DFT results

We ran r2SCAN on an Ar interstitial defect in zinc-blende ZnSe (F4̄3m, No. 216) and found that its shortest Ar–Zn bond length, q = +2 is 2.57 angstrom.